Calculated properties

compound; functional; remark; formation energy E_f with respect to gaseous H2 [eV]
H_ad on Rh(111); r²SCAN+rVV10//rev-vdW-DF2; "the same calculation in rev-vdW-DF2 missed its lab check; the slab's lower magnetic state isn't used"; -0.64